r2SCAN+rVV10//rev-vdW-DF2 run on surface decomposition of Al(CH3)ClF* to Al(CH3)F* + Cl* on the Al termination of Al3Ta(110) (remark: this method puts whole depositions too far uphill) finished: reaction energy for separately adsorbed reactants and products = 0.57 eV
r2SCAN ΔSCF on r2SCAN+rVV10 geometries run on NH2/NH-terminated β-Si3N4(0001) with 6.0 NH2 nm⁻² and 6.0 NH nm⁻², N atom (in Cl2H2NSi; bonded to 2 H and Si; donating an H bond to N) of the adsorbed product of the step N-SiCl3* + NH3 → N-SiCl2(NH2)* + HCl (earlier: SiCl4 binds at N-H and loses Cl as HCl), coverage 0.67 per nm² (remark: its lab check passed, but had no case like this; the product may have lower forms) finished: N 1s core-level binding energy (CLBE, from the surface's pre-adsorption vacuum level, aligned to one measured peak) = 402.63 eV, EB(N 1s) − EB(substrate N 1s) = 2.21 eV, initial-state term of ΔEB(N 1s) relative to the substrate line = 1.08 eV, final-state contribution to the N 1s core-level shift relative to the substrate peak = 1.13 eV
r2SCAN meta-GGA run on amorphous mixed oxide of indium, gallium and zinc in the atomic proportions 4:2:3, O atom (bonded to 1 In and 2 Zn; 3.91 Å from the defect) at an O vacancy (charge +2; the missing O was bonded to 2 In and 2 Zn; nearest metals Zn at 2.3 Å, In at 2.5 Å, Zn at 2.6 Å, In at 3.1 Å and In at 3.3 Å) (remark: not checked against measurements; a learned potential made the glass; without the cell's charged background, about 0.2 eV higher per unit of positive charge; with the core hole its sign may differ) finished: initial-state contribution to the O 1s binding energy shift from the average over O atoms in the defect-free film = -0.30 eV, change in the atom's initial-state O 1s binding energy on introducing the defect = 0.04 eV
HSE06 (relaxed in HSE06) run on Cl interstitial in low-density amorphous InGaZnO4 (4.75 g/cm³), Fermi level at the conduction band minimum, against ½Cl2 (remark: a learned potential made the glass; not checked against measurements) finished: root-mean-square deviation of the formation energy from its site average, charge -1 = 0.42 eV
ωB97X-D3(BJ) run on gaseous RhO2⁻, singlet, anion of: rhodium dioxide finished: charge on the Rh atom from Hirshfeld population analysis (HPA) = -0.01 e, Hirshfeld charge on each O atom = -0.49 e
transition-state theory on r2SCAN+rVV10 run on a-SiO2 with a surface OH coverage of 4.1 per nm², reaction Ru(chd)(CO)3 → Ru(chd)(CO)2* + CO (Ru(chd)(CO)3 = tricarbonyl(1,3-cyclohexadiene)ruthenium) at a full inhibitor layer of acetic acid (bound by AcOH + OH* → C2H3O2* + H2O; 3.4 per nm²), less one molecule per cell,, 1.45 nm² cell, gas at 10 Pa (remark: not checked against measurements; one patch of a glass that a learned potential made; the slab has a lower form; with estimated vibrations) finished: kB T² d ln k/dT for the reaction from the adsorbed state at 250 °C = 1.62 eV, log10 A (s⁻¹), reaction from the adsorbed state, 250 °C = 14.3, base-10 logarithm of the unimolecular rate constant from the adsorbed state in s⁻¹ at 250 °C = -1.3, log10 of the reverse rate constant in s⁻¹ at 250 °C = 11.2, Ea for desorption of the gaseous product (Arrhenius, 250 °C) = 0.13 eV, log₁₀ of the Arrhenius prefactor for desorption of the gaseous reaction product, in s⁻¹, at 250 °C = 13.5
r2SCAN+rVV10 run on alpha-AlF3 (01-12), 6-fold coordinated site, ligand transfer F* + Si(CH3)4 → CH3* + SiF(CH3)3, which hands CH3 to a top Al atom (originally bonded to 6 F), 1.92 nm² cell finished: r(C-Al) at the TS, bond formed = 2.01 Å, r(Si-F) at the TS, bond formed = 2.42 Å, Si-C separation at the saddle point (bond broken in the reaction) = 2.68 Å, F-Al distance at the transition state, a bond that the reaction breaks, shorter of two = 1.69 Å, F–Al distance at the saddle point, longer of two bonds broken by the reaction = 4.17 Å, ω_imag at the TS, lower bound on its absolute value = 97 cm-1
r2SCAN+rVV10 run on di-sec-butylamine adsorbed on bare Cu(111), coverage 0.67 per nm², intact finished: adsorbate charge state from Bader charge analysis (net charge, electron gain negative) = 0.04 e, change in work function on adsorption (ΔΦ) = -1.05 eV